Computed values

At the SevenNet-0 (machine-learned potential) level, Ga3PAsSb in P3m1 shows a V/N of 24.5 Å³/atom.

At the PBEsol level, a (11-20)-oriented film of AuPdSn2 (about 8 Å thick, with Ag for the outermost Sn) (remark: doubtful) shows a mean density of states in a window of roughly ±0.2 eV centred on E_F of 0.383 states/eV per atom.

At the rSCAN level, an atomically thin sheet of Fe8S4TeSe3 (remark: doubtful: it includes the strain energy of another functional's geometry) shows an alloy formation energy referenced to the corresponding Fe2SSe and Fe2STe sheets of -0.50 meV atom⁻¹.

At the BLYP level, WMoC2 in Pmm2 shows a mean density of states in a window of roughly ±0.4 eV centred on E_F of 0.194 states/eV per atom.

At the HSEsol level, V substituting for W (site 1 of 3) in W3MoO12 in P4 (1 in 6) shows a computed largest energy gap near the Fermi level of 0.656 eV and a computed energy separation between the highest filled and lowest empty states of 0.000 eV.

According to PBEsol, a neutral Cd vacancy in CdHgTe2 in P3m1 (36-atom cell, from the pure elements) has an E_form of 2.12 eV.

At the SevenNet-0 (machine-learned potential) level, CsRbCu2O4 in Amm2 shows a formation energy of -1.03 eV per atom.

At the PBE level, a MgZn2-type W2Ni3Si(10-10) slab (12.3 Å film) shows an E_vac − E_F of 4.71 eV.